First-principles data

Within r2SCAN+rVV10 with HSE06 band edges, Cr incorporated on the Sr sublattice in rock salt strontium sulfide is found to have a no. of unpaired e⁻ (charge +1) of 3, a no. of unpaired e⁻ (charge 0) of 4 and a no. of unpaired e⁻ (charge -1) of 5.
Within r2SCAN with HSE06 band edges, Al on Zn's site in Bi6ZnO7(PO4)2 [C2] is found to have a no. of unpaired e⁻ (charge +1) of 0.00, a no. of unpaired e⁻ (charge 0) of 1 and a no. of unpaired e⁻ (charge -1) of 0.00.
Within r2SCAN with HSE06 band edges, interstitial O in scheelite-type SrMoO4 [I41/a] (remark: further charges may be stable) is found to have a no. of unpaired e⁻ (charge +1) of 1, a no. of unpaired e⁻ (charge 0) of 0.00, a no. of unpaired e⁻ (charge -1) of 1 and a no. of unpaired e⁻ (charge -2) of 0.00.
Within r2SCAN with HSE06 band edges, Zn vacancy in Zn2TeS [Cm] (site 2a at 0.23 0 0.75) is found to have a no. of unpaired e⁻ (charge -1) of 1 and a no. of unpaired e⁻ (charge -2) of 0.00.